At the GGA-PBEsol level, Co₈N [Fm3̄m] (at the lattice parameters of Mn₈N) shows a N(E) within ~0.2 eV of EF of 1.128 states/eV per atom, an electron spin polarization in an energy window around EF of -54.16 % and a largest atomic spin magnetic moment of 1.931 μ_B.

According to HSE, Al₂GaPN₂ [P3m1] has a N(E) within ~0.2 eV of EF of 0.039 states/eV per atom.

At the optB88-vdW level, W₃Hf₂ [R3̄m] shows a N(E) within ~0.2 eV of EF of 0.932 states/eV per atom.

According to HSE, Au₃V [P4/mmm] (remark: not the ground state; doubtful) has a N(E) within ~0.2 eV of EF of 0.626 states/eV per atom, a mean Fermi speed of 5.098 10⁵ m/s, a modulus of rigidity (Hill average) of 42.31 GPa, an E_VRH of 116.8 GPa, an elastic constant C11 of 228.8 GPa and an elastic constant C12 of 120.7 GPa.

At the GGA-PBEsol level, TiZr₂HfN₄ [Pmmm] shows a N(E) within ~0.2 eV of EF of 0.350 states/eV per atom, a modulus of rigidity (Hill average) of 168.1 GPa, an E_VRH of 418.4 GPa, a Poisson's ratio (Voigt–Reuss–Hill average) of 0.245, a polycrystalline longitudinal elastic wave velocity vl of 7.583 km s⁻¹ and a shear sound speed (polycrystalline) of 4.408 km s⁻¹.

At the OFR2 level, TaSi₂ [Cmcm] shows a N(E) within ~0.2 eV of EF of 0.391 states/eV per atom.

According to HSE, InAu₂ [Fd3̄m] (remark: doubtful) has a N(E) within ~0.2 eV of EF of 0.344 states/eV per atom.

At the GGA-PBEsol level, Sn₄Cu₃ [C2/m] shows a N(E) within ~0.2 eV of EF of 0.349 states/eV per atom.

At the GGA-PBEsol level, RuNbVTa [P4mm] shows a N(E) within ~0.2 eV of EF of 0.670 states/eV per atom, a mean Fermi speed of 4.058 10⁵ m/s, a modulus of rigidity (Hill average) of 84.56 GPa, an E_VRH of 225.9 GPa, an elastic constant C11 of 347.2 GPa and an elastic constant C12 of 186.1 GPa.

At the LDA level, Cu3Sn [P63/mmc] (remark: doubtful) shows a N(E) within ~0.2 eV of EF of 0.281 states/eV per atom.

At the rev-vdW-DF2 level, Li2PtSb [F-43m] shows a N(E) within ~0.2 eV of EF of 0.319 states/eV per atom and a mean Fermi speed of 8.003 10⁵ m/s.

According to rSCAN, AuB [P4/nmm] (on the lattice of IrB) has a N(E) within ~0.2 eV of EF of 0.307 states/eV per atom.

At the vdW-DF3-opt2 level, AlIn₂NAs₂ [Cm] shows a N(E) within ~0.2 eV of EF of 0.036 states/eV per atom.

At the HISS level, LaCaBa₂Sb₂ [P4̄m2] (at the lattice parameters of Ba₂CaScSb₂) (remark: doubtful: the average over energy may be far from the value at the Fermi level itself, and can even change the other way) shows a N(E) within ~0.2 eV of EF of 1.136 states/eV per atom.

According to r²SCAN, Zn₂SnCdTe₄ [C2/m] (+2% biaxial strain parallel to (010)) has a N(E) within ~0.2 eV of EF of 0.145 states/eV per atom, a strain-induced change in total energy of 5.900 meV per atom and a mean biaxial stress (tension positive) of 1.740 GPa.

At the HSE12s level, CuPtMo₂ [Pmm2] shows a N(E) within ~0.2 eV of EF of 0.441 states/eV per atom and a mean Fermi speed of 4.783 10⁵ m/s.

At the TPSS level, TaZrSi [P4/nmm] (remark: doubtful) shows a N(E) within ~0.2 eV of EF of 0.389 states/eV per atom.

According to HSE, WVZrSi₆ [Fmm2] has a N(E) within ~0.2 eV of EF of 0.192 states/eV per atom.

According to HSEsol, Ti3Zn2Si [P4/mmm] has a N(E) within ~0.2 eV of EF of 0.552 states/eV per atom.

According to r2SCAN+rVV10, Mn2Ga2Ge [P-3m1] has a N(E) within ~0.2 eV of EF of 0.532 states/eV per atom, an electron spin polarization in an energy window around EF of -52.62 % and a largest atomic spin magnetic moment of 2.719 μ_B.

According to GGA-PBEsol, Ni₂Mn₃ [Immm] has a N(E) within ~0.2 eV of EF of 1.444 states/eV per atom, an electron spin polarization in an energy window around EF of 13.68 %, a modulus of rigidity (Hill average) of 94.74 GPa, an E_VRH of 252.9 GPa, a largest atomic spin magnetic moment of 0.421 μ_B and a Poisson's ratio (Voigt–Reuss–Hill average) of 0.335.

At the HSEsol level, Zn3Al [I4/mmm] shows a N(E) within ~0.2 eV of EF of 0.254 states/eV per atom and a mean Fermi speed of 16.43 10⁵ m/s.

At the r2SCAN+SOC level, rutile MoO₂ shows a N(E) within ~0.2 eV of EF of 0.204 states/eV per atom, a largest atomic spin magnetic moment of 1.855 μ_B and a largest absolute orbital contribution to an atom's magnetic moment of 0.062 μ_B.

At the HSE level, ScPtRh2 [P4/mmm] (at 10 GPa) shows a N(E) within ~0.2 eV of EF of 0.541 states/eV per atom and a mean Fermi speed of 6.275 10⁵ m/s.

At the r²SCAN level, NiAgV₆ [Pm3̄] shows a N(E) within ~0.2 eV of EF of 1.498 states/eV per atom.

According to TPSS, ZnCu₆Ni [P4/mmm] has a N(E) within ~0.2 eV of EF of 0.347 states/eV per atom.

At the GGA-PBEsol level, Nb₃TaC₂As₂ [P3m1] (at the lattice parameters of TaNb₃C₂P₂) shows a N(E) within ~0.2 eV of EF of 0.311 states/eV per atom.

According to GGA-PBEsol, Cd3Pt4Ga [I4/mmm] has a N(E) within ~0.2 eV of EF of 0.257 states/eV per atom, a modulus of rigidity (Hill average) of 55.28 GPa, an E_VRH of 150.1 GPa, an elastic constant C11 of 223.8 GPa, an elastic constant C12 of 152.9 GPa and an elastic constant C13 of 148.3 GPa.

According to AM05, Hg₂Au₂YMg [P3̄m1] has a N(E) within ~0.2 eV of EF of 0.465 states/eV per atom.

According to HSEsol, GaCu₂Ti [P4/mmm] (remark: doubtful: it relaxed to a cell whose proportions differ from the given one's by over 8%) has a N(E) within ~0.2 eV of EF of 0.683 states/eV per atom and a mean Fermi speed of 3.876 10⁵ m/s.

According to LDA, Co3PdSi4 [R3] has a N(E) within ~0.2 eV of EF of 0.422 states/eV per atom.

According to r2SCAN-L, B2 RuAl [Pm-3m] (-1% biaxial strain in the (110) plane) has a N(E) within ~0.2 eV of EF of 0.796 states/eV per atom, a mean Fermi speed of 5.501 10⁵ m/s, a strain-induced change in total energy of 3.547 meV per atom and a mean biaxial stress (tension positive) of -4.231 GPa.